Calculated properties

Crystal & Space group & Theory & Result \\
\hline
Y3MnGa12 & P4/mmm & DFT (r2SCAN) & site moments (Mn) 3.82 μB \\
tetragonal intermetallic Co$_{4}$Rh$_{5}$ & I4/mmm, #139 & DFT (r2SCAN) & site moments (Co) 2.18 μB \\